Calculated properties

1. SiO₂ in #122, point defect Pt_Si, substituted fraction x = 1/16: r2SCAN meta-GGA substitution energy E_sub 11.10 eV
2. AgInSbS4 in Imma, P substituting for S (next to 1 Ag, 1 In and 2 Sb), 1 in 16: PET-OMAD-S (machine-learned potential) substitution energy E_sub 1.02 eV
3. LaCu₂GeSi in #107, point defect Bi_Si, substituted fraction x = 1/5: N12 (remark: doubtful: it includes the strain energy of another functional's geometry) substitution energy E_sub 1.16 eV
4. NbPt₂ in #71, point defect Ni_Pt, substituted fraction x = 1/18: DFT (PBEsol) substitution energy E_sub 0.72 eV
5. Ga₂SiS in #122, point defect Zn_Ga, substituted fraction x = 1/20: vdW-DF2 (remark: doubtful: it includes the strain energy of another functional's geometry) substitution energy E_sub 0.56 eV
6. Li₈Pb₃ in #12, point defect Cd_Pb (14-fold site), substituted fraction x = 1/9: MACE-MPA-0 (machine-learned potential) substitution energy E_sub 0.28 eV
7. rocksaline MgMoN₂, point defect Pt_Mg, substituted fraction x = 1/8: optB88-vdW (remark: doubtful: it includes the strain energy of another functional's geometry) substitution energy E_sub 6.15 eV
8. chalcopyrite CdSnAs₂ in #122, point defect Zr_Sn, substituted fraction x = 1/8: r2SCAN meta-GGA substitution energy E_sub -0.98 eV
9. BaGe3 in I4/mmm, Sr substituting for Ba (12-fold site), 1 in 8: MACE-MPA-0 (machine-learned potential) substitution energy E_sub 0.07 eV
10. Mg₂Zn₅O₇ in #12, point defect Al_Zn (site 1 of 3), substituted fraction x = 1/15: TM (remark: doubtful: it includes the strain energy of another functional's geometry) substitution energy E_sub -2.04 eV
11. In₄Ga₃As₆Sb in #8, point defect Sn_As (site 2 of 6), substituted fraction x = 1/18: DFT (PBEsol) substitution energy E_sub 1.28 eV
12. Ba₃RhC₃N₃ in #176, point defect Al_C, substituted fraction x = 1/12: AM05 (remark: doubtful: it includes the strain energy of another functional's geometry) substitution energy E_sub 1.77 eV
13. CoPt₂Ni₉ in #123, point defect Ag_Pt, substituted fraction x = 1/8: DFT (PBEsol) substitution energy E_sub 1.02 eV
14. SrCu₂Si₂ in #139, point defect Pt_Cu, substituted fraction x = 1/10: HSE06 hybrid DFT substitution energy E_sub -1.66 eV
15. Ga₃Al₃N₂P₄ in #6, point defect Ge_Ga (next to 3 N), substituted fraction x = 1/6: HSE06 hybrid DFT (remark: doubtful: it includes the strain energy of another functional's geometry) substitution energy E_sub 1.93 eV
16. Pd3Au12In in P4/mmm, Ni substituting for Pd (site 1 of 2), 1 in 6: r2SCAN meta-GGA substitution energy E_sub 0.89 eV